When fluorinated m-HfO₂(001) (7.6 bridging F nm⁻²) after exchange of 5.7 O nm⁻² for 2 F apiece (A = 1.05 nm² per surface cell) is calculated with r²SCAN+rVV10 (remark: from a provisional projection; the starting surface has a lower form), the average F–Hf ICOHP of added F bonded to 1 Hf is -7.51 eV and the avg. F-Hf bond order from ICOBI, added F on 1 Hf is 0.90.